PtNi2 (100) (#12), slab thickness = 11.6 Å | MEAM (force field) | surface energy σ 2.18 J m-2